Cd₅HgS₃Te₃ (space group P3m1) by Stillinger-Weber (force field) -> volume 29.1 Å³ per atom
Cu by rev-vdW-DF2 -> elastic constant C44 80.83 GPa, Poisson's ratio (Hill average) 0.342, longitudinal speed of sound in a polycrystal 4.908 km/s, transverse speed of sound in a polycrystal 2.404 km/s, elastic Debye temperature 354.2 K [measured: C44 = 75 GPa (single crystal, 300 K), Poisson's ratio = 0.343 (annealed), longitudinal speed of sound = 4560 m/s, transverse speed of sound = 2270 m/s (298 K, rolled), Debye temperature = 343 K (low-temperature value)]
ordered Si₀.₅Ge₀.₅ (space group P2₁/m), under biaxial strain of +2% in the (001) plane, other dimensions fixed by Tersoff (force field) -> energy relative to the unstrained cell 10.86 meV/atom, mean in-plane stress, positive in tension 3.912 GPa
CNNbTa (space group Pmm2) by SevenNet-0 (machine-learned potential) -> lowest optical phonon at the zone centre (negative if imaginary) 83.10 cm⁻¹
B6N5P (space group P-6m2) by MACE-MPA-0+D3(BJ) (machine-learned potential) -> volume 9.8 Å³ per atom
Al2SeS, sheet by PBE+D3(BJ) -> computed band gap 2.06 eV
Ag by vdW-DF-C09 -> elastic constant C44 58.05 GPa [measured: C44 = 46 GPa (fcc, single crystal)]
NiSi₂Ti (space group P4/mmm), -1% (001) biaxial strain by PET-OMat-S (machine-learned potential) -> volume 12.7 Å³ per atom